Computed values

r2SCAN+rVV10 gives Br₅PbRbZn [No. 15] an energy of formation of -1.25 eV per atom.

r2SCAN predicts that Co₂Hf₂Mn [No. 71] has an energy of formation of -0.24 eV per atom.

r2SCAN gives CoSn₄ [No. 142] an energy of formation of 0.09 eV per atom.

r2SCAN predicts that Fe₄Pd₃Pt₂ [No. 12] has an energy of formation of -0.21 eV per atom.

r2SCAN predicts that GaRu₂Sc [No. 123] has an energy of formation of -0.51 eV per atom.

r2SCAN predicts that La2Ni5Pt5 [Pmmm] has an energy of formation of -0.58 eV per atom.

r2SCAN gives Cu₂In₃La₃ [No. 189] an energy of formation of -0.43 eV per atom.

r2SCAN gives Cl₆Li₂NaNp [No. 146] an energy of formation of -2.21 eV per atom.

r2SCAN+rVV10 predicts that CePo2 [P4/nmm] has an energy of formation of -1.24 eV per atom.

r2SCAN+rVV10 gives RbAuHfTe3 [P21/m] an energy of formation of -0.87 eV per atom.

r2SCAN predicts that Ba6Au2O [P21/c] has an energy of formation of -0.95 eV per atom.

r2SCAN predicts that BiO₃PbRb [No. 11] has an energy of formation of -1.36 eV per atom.

r2SCAN+U predicts that Li₁₂Mo₅O₁₇ [No. 2] has an energy of formation of -2.17 eV per atom.

r2SCAN gives Ba2Rh2Sn2N [C2/m] an energy of formation of -0.65 eV per atom.

r2SCAN gives La4Ga2Sn5 [P2/m] an energy of formation of -0.81 eV per atom.

r2SCAN gives BaNaPb₄Pt₂ [No. 38] an energy of formation of -0.51 eV per atom.